With r²SCAN, we obtain for the (100) TaNbAsP surface in Imm2 (slab thickness = 6.7 Å) a surface energy of 2.5 J/m². With HSE06, we obtain for the (010) Al5P2As2Sb surface in Imm2 (slab thickness = 6.0 Å) an ionization energy of 5.3 eV. With PBEsol, we obtain for the (11-20) MgCdSe2 surface in R3m (slab thickness = 4.3 Å) a surface energy of 0.4 J/m². With r²SCAN, we obtain for Nb4CN2 in I-4m2 a density of states within about 0.4 eV of the Fermi level of 0.437 states/eV per atom. With r²SCAN, we obtain for the (001) MgAg2 surface in Cmcm (slab thickness = 4.8 Å) (remark: doubtful: the k-mesh, or the interpolation on it, may be too coarse) a work function of 4.0 eV. Calculations on Te incorporated on the S sublattice (Te_{S}) (site 3 of 3) in V2S3Se in P3m1 (1 out of 12) with LDA yield a density of states within about 0.4 eV of the Fermi level of 0.651 states/eV per atom, a spin polarisation near the Fermi level of -7.73 %, a net spin moment of the cell of 4.732 μB and a largest spin moment on one atom of 0.724 μB. With PBE, we obtain for the (001) surface of Sr2CuO3 in Immm (12.7 Å film) a surface energy of 0.6 J/m². Calculations on the (001) surface of Sr2PdO3 in Immm (12.7 Å film) with PBEsol yield an ionization energy of 2.9 eV. Calculations on As substituting for Te in WHfS2Te2 in P-6m2 (1 in 8) with LDA yield a density of states within about 0.4 eV of the Fermi level of 0.487 states/eV per atom. Calculations on a (10-10) film of PdTe2 (thickness ≈ 10 Å, S substituted for the outermost Te) with LDA yield a work function of 5.7 eV. With PBE, we obtain for the (001) diamond cubic Sn surface (H-capped slab of thickness 5.0 Å) an electron affinity of 3.9 eV. With PBE, we obtain for Bi incorporated on the Te sublattice (Bi_{Te}) (3-fold site) in a sheet of Sb2SeTe2 (1 out of 14) a calculated widest gap near the Fermi level of 0.863 eV and a calculated gap between filled and empty levels of 0.000 eV. Experimentally, In2Ge2O7 (C2/m) has a band gap of 4.43 eV. With PBE, we obtain for monoclinic In2Ge2O7 a calculated band gap of 2.0 eV. In experiments on GaN (P63mc), the ionisation energy is 7.5 eV (p-type; sum of electron affinity and band gap). Calculations on the (110) zinc-blende GaN surface (slab thickness = 8.0 Å) with PBE yield an ionization energy of 5.7 eV. With PET-OMat-S (machine-learned potential), we obtain for N incorporated on the S sublattice (N_{S}) (site 3 of 3) in Al2S3 in Cc (1 out of 18) a substitution energy of 2.3 eV. With PBE, we obtain for Gd4Lu3ScO12 in P-1 (remark: doubtful) a formation energy of -3.4 eV per atom.